{"compound": "CrMo2W(110) slab", "space_group": "No. 123", "system": "8.7 Å thick film", "method": "MS-PBEl", "work function φ [eV]": 4.6}
{"compound": "Co3Si2Ge2", "space_group": "Cm", "method": "LDA", "remark": "doubtful: it includes the strain energy of another functional's geometry", "heat of formation [eV/atom]": -0.4}
{"compound": "In3PdSc4", "space_group": "No. 123", "method": "GAM", "DOS near EF (about ±0.2 eV) [states/eV per atom]": 0.830}
{"compound": "GaPdY2", "space_group": "No. 11", "system": "neutral Y vacancy (next to 4 Ga and 3 Pd), 32-atom simulation cell", "method": "r²SCAN", "average outward relaxation of the first-neighbor shell around the defect [Å]": -0.545, "maximum host-atom displacement [Å]": 1.677}
{"compound": "silver bismuth tungstate", "space_group": "No. 12", "method": "HSE06", "computed energy gap [eV]": 3.9}
{"compound": "ThCr2Si2-type Rh2SrAs2(101) slab", "system": "11.4 Å thick film", "method": "SevenNet-l3i5 (machine-learned potential)", "surface energy γ [J m-2]": 0.6}
{"compound": "Cu3Ag(11-20) slab", "space_group": "No. 166", "system": "6.6 Å thick film", "method": "r²SCAN", "mean NN distance [Å]": 2.476, "film thickness t from the outermost nuclear positions [Å]": 5.930, "minimum interatomic distance [Å]": 2.386}
{"compound": "Sn4Al2Sr3(010) slab", "space_group": "No. 12", "system": "4.5 Å thick film", "method": "r²SCAN", "VBM depth below vacuum [eV]": 3.6}
{"compound": "Pt4YCa3", "space_group": "No. 139", "system": "neutral Y vacancy, relative to the pure elements, supercell of 32 atoms", "method": "r²SCAN", "remark": "doubtful", "formation enthalpy [eV]": 4.5}
{"compound": "CdPd5", "space_group": "No. 12", "method": "r²SCAN+rVV10", "DOS near EF (about ±0.4 eV) [states/eV per atom]": 1.157}
{"compound": "ordered Hf0.75Ti0.25N", "space_group": "No. 12", "system": "substitutional B impurity at the N site (site 1 of 5), 1 out of 24", "method": "MACE-MPA-0 (machine-learned potential)", "ΔE_sub [eV]": 1.9}
{"compound": "CoRhCaP2(100) slab", "space_group": "No. 119", "system": "5.8 Å thick film", "method": "PET-OMat-S (machine-learned potential)", "surface energy γ [J m-2]": 1.1}
{"compound": "Al4NiPtRu2", "space_group": "No. 99", "system": "substitutional Pd impurity at the Ru site (14-fold site), 1 out of 8", "method": "r²SCAN+rVV10", "remark": "doubtful", "ΔE_sub [eV]": -0.6}
{"compound": "Os2Gd", "space_group": "No. 194", "method": "GGA-PBEsol", "net spin moment [Bohr magnetons per atom]": 2.3, "expt.": "saturation moment per atom = 2.24 μB"}
{"compound": "PdNiCo6", "space_group": "No. 25", "method": "optPBE-vdW", "DOS near EF (about ±0.4 eV) [states/eV per atom]": 1.032, "near-EF spin polarization [%]": -56.12, "largest local spin magnetic moment μ_spin [Bohr magnetons]": 1.616}
{"compound": "PtFe8(100) slab", "space_group": "No. 139", "system": "17.1 Å thick film", "method": "PET-OMat-S (machine-learned potential)", "surface energy γ [J m-2]": 2.4}